First-principles data

According to r²SCAN, Al6N5P (space group P3m1, no. 156) (-2% (0001) biaxial strain) (remark: doubtful) has an energy relative to the unstrained cell of 9.731 meV/atom.
At the PET-MAD-S 1.6+D3(BJ) (machine-learned potential) level, CdI2-type HfSe2 (+1.6% strain applied along the [11-20] axis) shows an energy relative to the unstrained cell of 2.083 meV/atom and a uniaxial stress, positive in tension of 1.664 GPa.
According to GFN1-xTB (tight binding), Pb4SeSTe2 (space group P4/mmm, no. 123) (under +4.5% shear between [001] and [110]) has an energy relative to the unstrained cell of 2.636 meV/atom and a shear stress of 0.685 GPa.
According to WC, Cs2TaNbO6 (space group Pmm2) (-3.6% biaxial strain in the (001) plane) has an energy relative to the unstrained cell of 26.56 meV/atom and a mean in-plane stress, positive in tension of -6.831 GPa.
According to SevenNet-0 (machine-learned potential), HfZr2N3 (space group P-3m1) (+2% biaxial strain in the (0001) plane) has an energy relative to the unstrained cell of 9.490 meV/atom and a mean in-plane stress, positive in tension of 6.208 GPa.
At the PET-OMat-S (machine-learned potential) level, rutile TiO2 (space group P42/mnm, no. 136) (-0.75% (001) biaxial strain) shows an energy relative to the unstrained cell of 1.207 meV/atom and a mean in-plane stress, positive in tension of -2.475 GPa.
According to SevenNet-l3i5 (machine-learned potential), NaAuC2N2 (space group R-3, no. 148) (-1% (0001) biaxial strain) has an energy relative to the unstrained cell of 0.281 meV/atom and a mean in-plane stress, positive in tension of -0.250 GPa.
At the r²SCAN level, AgCu (space group P3m1) (-1.5% biaxial strain in the (11-20) plane) (remark: doubtful) shows an energy relative to the unstrained cell of 3.311 meV/atom.
According to PET-MAD-S 1.6 (machine-learned potential), LuGaO3 (space group P63/mmc, no. 194) (-2.4% (11-20) biaxial strain) has an energy relative to the unstrained cell of 11.97 meV/atom and a mean in-plane stress, positive in tension of -6.660 GPa.
According to GGA-PBE, PbSi2C3 (space group Imm2, no. 44) (+2.4% strain applied along the [010] axis) has an energy relative to the unstrained cell of 7.236 meV/atom and a uniaxial stress, positive in tension of 7.579 GPa.
At the PET-OMAD-S (machine-learned potential) level, Ta3Nb5N8 (space group Imm2) (-2.4% uniaxial strain along [001]) shows an energy relative to the unstrained cell of 8.289 meV/atom and a uniaxial stress, positive in tension of -10.66 GPa.
According to r²SCAN, Ruddlesden-Popper Sr2TiO4 (space group I4/mmm, no. 139) (+2% strain applied along the [100] axis) has an energy relative to the unstrained cell of 3.480 meV/atom and a uniaxial stress, positive in tension of 4.178 GPa.
According to GFN1-xTB (tight binding), ordered Ge0.75Si0.25 (space group P3m1, no. 156) (under uniaxial strain of +3.6% in the [11-20] direction, other dimensions fixed) has an energy relative to the unstrained cell of 10.80 meV/atom and a uniaxial stress, positive in tension of 3.904 GPa.
According to GGA-PBEsol, In2GaN3 (space group Cm, no. 8) (-1.5% (010) biaxial strain) has an energy relative to the unstrained cell of 5.455 meV/atom and a mean in-plane stress, positive in tension of -4.025 GPa.
According to MACE-MPA-0 (machine-learned potential), TiGeSi (space group Fdd2, no. 43) (+1% strain applied along the [010] axis) has an energy relative to the unstrained cell of 1.336 meV/atom and a uniaxial stress, positive in tension of 2.829 GPa.
According to PET-OMat-S (machine-learned potential), ordered Hf0.6Zr0.4C (space group C2/m, no. 12) (+0.8% strain applied along the [001] axis) has an energy relative to the unstrained cell of 0.948 meV/atom and a uniaxial stress, positive in tension of 2.969 GPa.
At the optB88-vdW level, α-MoTe2 (-0.75% (0001) biaxial strain) shows an energy relative to the unstrained cell of 1.423 meV/atom and a mean in-plane stress, positive in tension of -1.086 GPa.
According to GGA-PBE, Al3P2As (space group P3m1, no. 156) (-0.5% strain applied along the [0001] axis) has an energy relative to the unstrained cell of 0.241 meV/atom and a uniaxial stress, positive in tension of -0.691 GPa.
According to GGA-PBE, wurtzite CdS (space group P63mc, no. 186) (-1.5% (0001) biaxial strain) has an energy relative to the unstrained cell of 3.347 meV/atom and a mean in-plane stress, positive in tension of -1.392 GPa.
According to MACE-MPA-0 (machine-learned potential), CoFe (space group Cmm2, no. 35) (+4.5% (010) biaxial strain) has an energy relative to the unstrained cell of 48.75 meV/atom and a mean in-plane stress, positive in tension of 13.33 GPa.
According to PBE0, Lu4ScGaAl2O12 (space group R3) (+2.4% uniaxial strain along [1-100]) (remark: doubtful: it includes the strain energy of another functional's geometry) has an energy relative to the unstrained cell of 6.462 meV/atom.
At the GGA-PBEsol level, Ga2AlAs3 (space group Imm2, no. 44) (+0.8% (001) biaxial strain) shows an energy relative to the unstrained cell of 0.989 meV/atom and a mean in-plane stress, positive in tension of 0.879 GPa.
At the MACE-MPA-0 (machine-learned potential) level, IrCo2 (space group P-3m1) (+2.4% uniaxial strain along [0001]) (remark: not the ground state) shows an energy relative to the unstrained cell of 8.292 meV/atom and a uniaxial stress, positive in tension of 8.725 GPa.
According to PET-OMat-S (machine-learned potential), Co3Ni4Cu3 (space group P3m1, no. 156) (-2% (0001) biaxial strain) has an energy relative to the unstrained cell of 11.34 meV/atom and a mean in-plane stress, positive in tension of -8.515 GPa.
According to MACE-MPA-0 (machine-learned potential), Sr2HfTiO6 (space group Amm2, no. 38) (under +3% shear between [001] and [100]) has an energy relative to the unstrained cell of 2.942 meV/atom and a shear stress of 2.345 GPa.
At the PET-MAD-S 1.6 (machine-learned potential) level, ordered Sn0.5Ge0.5O2 (space group P2/c, no. 13) (-1% (001) biaxial strain) shows an energy relative to the unstrained cell of 2.487 meV/atom and a mean in-plane stress, positive in tension of -3.936 GPa.
At the GGA-PBEsol level, a 2D sheet of WTe2 (+1.6% in-plane uniaxial strain perpendicular to the shortest lattice vector) shows an energy relative to the unstrained cell of 2.423 meV/atom and a uniaxial stress, positive in tension of 1.454 N/m.
At the Stillinger-Weber (force field) level, ordered HgSe0.5Te0.5 (space group P3m1, no. 156) (+2% strain applied along the [11-20] axis) shows an energy relative to the unstrained cell of 1.718 meV/atom and a uniaxial stress, positive in tension of 0.884 GPa.
At the PET-OMat-S (machine-learned potential) level, ordered Si3.5Ge0.5C3 (space group Imm2, no. 44) (under uniaxial strain of +1.6% in the [001] direction, other dimensions fixed) shows an energy relative to the unstrained cell of 2.829 meV/atom and a uniaxial stress, positive in tension of 4.930 GPa.
At the GGA-PBEsol level, SnSi (space group F-43m) (-4.5% biaxial strain in the (111) plane, other dimensions held) shows an energy relative to the unstrained cell of 59.23 meV/atom and a mean in-plane stress, positive in tension of -8.606 GPa.
At the PET-OMAD-S (machine-learned potential) level, Ga2InP3 (space group P3m1, no. 156) (-2.25% (0001) biaxial strain) shows an energy relative to the unstrained cell of 10.95 meV/atom and a mean in-plane stress, positive in tension of -3.686 GPa.
At the GGA-PBEsol level, tetragonal MgF2 (under uniaxial strain of -4.5% in the [100] direction, other dimensions fixed) shows an energy relative to the unstrained cell of 10.96 meV/atom and a uniaxial stress, positive in tension of -6.300 GPa.